Computed values

crystal  space group  case  method  remark  ionization potential [eV]
yttrium orthoaluminate  #26  (110) surface plane, thickness t = 11.8 Å  HSE06  -  7.02
Pb2Cd2SnSe5  R-3m  (11-20) surface, 6.3 Å film  HSE06  -  4.59
Ga2Al3AsSb4  #8  (010) surface plane, thickness t = 4.3 Å  HSE06  -  5.55
Al5AsSb4  #44  (100) surface plane, thickness t = 4.3 Å  HSE12s+SOC  -  5.67
HfSn2S2Se4  C2/m  sheet, 2 layers  rev-vdW-DF2  -  6.01
K2CdGeSe4  #82  (100) surface plane, thickness t = 11.3 Å  HSE06  -  5.95
rubidium monoxide  #166  (11-20) surface plane, thickness t = 6.3 Å  AM05  doubtful: the cells may differ in a second way, such as a distortion that only some of them made, so their differences needn't come from the stated change  1.16
CaMgSb2  -  thin film exposing the (100) face, ~9 Å slab cut parallel to the {100} planes of the tetragonal parent structure  LDA  -  3.90
SrHN  #107  (110) surface plane, thickness t = 10.6 Å  optB88-vdW  -  2.33
hafnium molybdate  -  neutral vacant O site (VO) (2-fold site) in a sheet, calculated in a cell of 33 atoms  PBEsol  doubtful: the cell isn't fully relaxed  6.41
Ga2Al2NP3  #8  (010) surface plane, thickness t = 3.7 Å  r2SCAN  -  6.11
Rb2ZrCl4Br2  #12  (010) surface plane, thickness t = 10.9 Å  HSEsol  -  7.81
Cu2ZnSiSSe3  #8  (010) surface plane, thickness t = 3.8 Å  PBEsol  -  5.49
calcium zirconate  #63  (010) surface plane, thickness t = 5.2 Å  LDA  -  3.59
YInGaN3  #4  (100) surface plane, thickness t = 10.6 Å  r²SCAN+SOC  -  5.86
Li2NbO3  #12  (010) surface plane, thickness t = 4.4 Å  r²SCAN+D3(BJ)-ATM  -  4.94